Calculated properties

HgMnO₃ (R3̄, No. 148), neutral v_O, 40-atom supercell
functional: LDA+U
total spin magnetic moment of the cell: 0.000 μB
max. atomic spin moment ms: 3.025 μB

Ba3Hf2O7 (I4/mmm), Lu substituting for Hf, 1 in 4
functional: WC
remark: doubtful: the moment doesn't fit the electron count, so bands are partly filled on this k-mesh
total spin magnetic moment of the cell: 0.557 μB
max. atomic spin moment ms: 0.089 μB

Rb2AgCuBr4Cl2 (I4/mmm), O substituting for Cl, 1 in 8
functional: DFT-PBEsol
remark: doubtful: the moment doesn't fit the electron count, so bands are partly filled on this k-mesh
total spin magnetic moment of the cell: 0.718 μB
max. atomic spin moment ms: 0.302 μB

Cs3MnO3 (P1), Sr substituting for Cs (5-fold site), 1 in 12
functional: optPBE-vdW
total spin magnetic moment of the cell: 1 μB
max. atomic spin moment ms: 3.319 μB

KPbP (P6₃mc, No. 186), C_P, 12.5% C substitution
functional: DFT-PBEsol
remark: doubtful
total spin magnetic moment of the cell: 0.333 μB
max. atomic spin moment ms: 0.182 μB

Al₆As₅Sb (R3, No. 146), Sn_Sb, 1 of 4 replaced
functional: r2SCAN+D3(BJ)
remark: doubtful
total spin magnetic moment of the cell: 0.500 μB
max. atomic spin moment ms: 0.065 μB

Ba₂Ag₅BiS₆ (C2/m, No. 12), As_S (next to 3 Ag, 2 Ba and 1 Bi), 8.33% As substitution
functional: DFT-PBEsol
remark: doubtful
total spin magnetic moment of the cell: 0.111 μB
max. atomic spin moment ms: 0.030 μB

MgTiNb₂O₈ (C2, No. 5), neutral v_Nb (4-fold site), 24-atom supercell
functional: AM05
total spin magnetic moment of the cell: 5 μB
max. atomic spin moment ms: 0.985 μB

fergusonite GdTaO₄ (C2/c, No. 15), P_O (3-fold site), 1 of 16 replaced
functional: DFT-PBEsol
total spin magnetic moment of the cell: 29 μB
max. atomic spin moment ms: 6.874 μB

CsCrI₃ (Pbcn, No. 60), Se_I (site 1 of 2), 1 of 24 replaced
functional: BLYP
total spin magnetic moment of the cell: 31 μB
max. atomic spin moment ms: 3.672 μB

LiMnPO5 (P-1), Ge substituting for P, 1 in 4
functional: DFT-r2SCAN
total spin magnetic moment of the cell: 1 μB
max. atomic spin moment ms: 2.457 μB

CuHgSeBr (Pmma, No. 51), Sb_Hg (site 2 of 2), 1 of 8 replaced
functional: optB88-vdW
remark: doubtful: the moment doesn't fit the electron count, so bands are partly filled on this k-mesh
total spin magnetic moment of the cell: 0.545 μB
max. atomic spin moment ms: 0.075 μB

YInSe₃ (R3c, No. 161), neutral v_Y, 30-atom supercell
functional: optB86b-vdW
total spin magnetic moment of the cell: 1 μB
max. atomic spin moment ms: 0.262 μB

As₂Se₃ (C2/m, No. 12), Ti_As (3-fold site), 1 of 12 replaced
functional: DFT-r2SCAN
total spin magnetic moment of the cell: 1 μB
max. atomic spin moment ms: 0.777 μB

Li₈PtO₆ (R3̄, No. 148), Mn_Li (12-fold site), 6.25% Mn substitution
functional: DFT-r2SCAN
total spin magnetic moment of the cell: 4 μB
max. atomic spin moment ms: 3.293 μB

Ge₂Sb₄S₃Te₅ (Cm, No. 8), Al_Ge (site 2 of 2), 1 of 6 replaced
functional: DFT (LDA)
remark: doubtful
total spin magnetic moment of the cell: 0.000 μB
max. atomic spin moment ms: 0.000 μB

K₄HClBr₂ (P2/m, No. 10), S_Cl, 1 of 4 replaced
functional: rMS-RPBEl
total spin magnetic moment of the cell: 1 μB

In₃Al₃B₂N₈ (Cmm2, No. 35), neutral v_N (site 4 of 4), 32-atom supercell
functional: DFT (LDA)
remark: doubtful: the moment doesn't fit the electron count, so bands are partly filled on this k-mesh
total spin magnetic moment of the cell: 0.510 μB
max. atomic spin moment ms: 0.054 μB

KBa₄Bi₃O (I4/mcm, No. 140), neutral v_O, 36-atom supercell
functional: DFT-r2SCAN
total spin magnetic moment of the cell: 0.000 μB
max. atomic spin moment ms: 0.071 μB

BaWO₄ (C2/c, No. 15), Co_W, 1 of 4 replaced
functional: mBEEF
total spin magnetic moment of the cell: 3 μB
max. atomic spin moment ms: 1.517 μB

LiBaPO₄ (Cc, No. 9), Si_P, 1 of 6 replaced
functional: DFT-PBEsol
total spin magnetic moment of the cell: 1 μB
max. atomic spin moment ms: 0.213 μB

SrSnF₆ (Fm3̄m, No. 225), Ga_Sn, 1 of 4 replaced
functional: vdW-DF2
total spin magnetic moment of the cell: 1 μB
max. atomic spin moment ms: 0.144 μB

Zn₃Mo₂O₉ (P2₁/m, No. 11), Ag_Zn (site 3 of 3), 1 of 6 replaced
functional: DFT (LDA)
total spin magnetic moment of the cell: 1 μB
max. atomic spin moment ms: 0.424 μB

Ba₃Sb₂O (Pbam, No. 55), Si_Sb (site 1 of 2), 1 of 16 replaced
functional: DFT-r2SCAN
total spin magnetic moment of the cell: 1 μB
max. atomic spin moment ms: 0.261 μB

cubic Cu₃N, Si_N, 11.1% Si substitution
functional: AM05
remark: doubtful: the moment doesn't fit the electron count, so bands are partly filled on this k-mesh
total spin magnetic moment of the cell: 0.548 μB
max. atomic spin moment ms: 0.062 μB

rhombohedral BiFeO₃, Hf_Fe, 1 of 6 replaced
functional: BEEF-vdW
remark: doubtful: the moment doesn't fit the electron count, so bands are partly filled on this k-mesh
total spin magnetic moment of the cell: 4.376 μB
max. atomic spin moment ms: 3.766 μB

tetragonal PtS, B_Pt, 1 of 16 replaced
functional: DFT-PBEsol
remark: doubtful: the moment doesn't fit the electron count, so bands are partly filled on this k-mesh
total spin magnetic moment of the cell: 0.671 μB
max. atomic spin moment ms: 0.197 μB

delafossite CuInO₂, P_O, 1 of 14 replaced
functional: DFT (LDA)
total spin magnetic moment of the cell: 0.999 μB
max. atomic spin moment ms: 0.185 μB

Ba₂RuAlO₆ (R3̄m, No. 166), neutral v_Ba (site 1 of 2), 40-atom supercell
functional: SOGGA
remark: not the ground state; doubtful: the moment doesn't fit the electron count, so bands are partly filled on this k-mesh
total spin magnetic moment of the cell: 0.725 μB
max. atomic spin moment ms: 1.541 μB

Ba₂CrO₃F (P4/nmm, No. 129), neutral v_Ba (next to 9 O), 28-atom supercell
functional: HLE16
total spin magnetic moment of the cell: 10.01 μB
max. atomic spin moment ms: 3.229 μB

LaPO₄ (P2₁/c, No. 14), neutral Hᵢ, 24-atom supercell
functional: DFT (LDA)
remark: doubtful: the run may have ended in a false, metastable or unconverged electronic or spin state
total spin magnetic moment of the cell: 0.000 μB
max. atomic spin moment ms: 0.000 μB

K₂Mg₂AsBi (P4mm, No. 99), Cu_Mg, 1 of 8 replaced
functional: DD-r2SCANH
remark: doubtful
total spin magnetic moment of the cell: 0.001 μB
max. atomic spin moment ms: 0.001 μB